At the r²SCAN with HSE06 band edges level, a Ga_{N} center in zincblende gallium(III) nitride in F-43m (remark: further charges may be stable) shows a reorganization energy for electron capture by the q = +2 defect of 0.49 eV and an emission peak energy for radiative electron capture in charge state +2 of 1.11 eV.

At the r²SCAN with HSE06 band edges level, a Ga_{Sr} center in Ga6Sr5O14 in P21/c (4e site (0.16, 0.09, 0.47)) shows a reorganization energy for hole capture by the q = 0 defect of 1.67 eV and a photoluminescence peak energy for radiative recombination of a valence-band hole with the defect in charge state 0 of 1.52 eV.